First-principles data

TiPt2Al (No. 123), -3% biaxial strain in the (001) plane / vdW-DF3-opt2 / lowest optical phonon frequency at Γ (imaginary shown as negative) 76.10 1/cm